Simulation summary

Within LAK, the neutral Zr vacancy (V$_{Zr}$) in ordered Zr$_{0.25}$Ti$_{0.75}$N in Pm-3m, no. 221 (32-atom cell, from the pure elements) (remark: doubtful: it includes the strain energy of another functional's geometry) is found to have a defect formation enthalpy ΔH$_{f}$ of 2.59 eV.